First-principles data

Within r2SCAN+rVV10, the reaction HfCp(NMe2)3 → C11H22HfN3* + H* (by C-H scission; HfCp(NMe2)3 = (cyclopentadienyl)tris(dimethylamido)hafnium) at a full inhibitor layer of N,N-dimethylaniline (bound by PhNMe2 → C8H10N* + ½ H2; 2.0 per nm²) on bare W(110) (1.48 nm² cell) is found to have a TS bond length of the reacting C–H pair of 1.90 Å, a TS bond length of the reacting H–W pair of 2.04 Å and a TS bond length of the reacting C–W pair of 3.93 Å.
The reaction HfCp(NMe2)3 → C11H22HfN3* + H* (by C-H scission; HfCp(NMe2)3 = (cyclopentadienyl)tris(dimethylamido)hafnium) at a full inhibitor layer of butylamine (bound by BuNH2 → C4H10N* + ½ H2; 6.1 per nm²), less one molecule per cell, on clean Cu(111) (1.48 nm² periodic slab model) was studied in r2SCAN+rVV10 (remark: a surface atom is drawn up, over an unknown barrier; an unconfirmed saddle), where its TS bond length of the reacting C–H pair equals 2.33 Å, its TS bond length of the reacting H–Cu pair equals 1.57 Å and its TS bond length of the reacting C–Cu pair equals 3.86 Å.
Within r2SCAN+rVV10, the reaction Ti(NMe2)4 → C8H23N4Ti* + H* (by C-H scission; Ti(NMe2)4 = tetrakis(dimethylamido)titanium) at a full inhibitor layer of acetic acid (bound by AcOH → C2H3O2* + ½ H2; 7.6 per nm²), less one molecule per cell, on clean Ru(0001) (1.57 nm² periodic slab model) is found to have a TS bond length of the reacting C–H pair of 1.82 Å, a TS bond length of the reacting H–Ru pair of 1.85 Å and a TS bond length of the reacting C–Ru pair of 3.33 Å.